First-principles data

Within HSE06, monoclinic AuCrSe4 (space group P2/m) is found to have a calculated minimum direct band gap of 1.36 eV.
rhombohedral Y2GeI2 (space group R-3m) was studied in vdW-DF3-opt2, where its ρ_calc equals 5.24 g/cm³ and its energy above the convex hull of competing phases equals -47 meV atom⁻¹.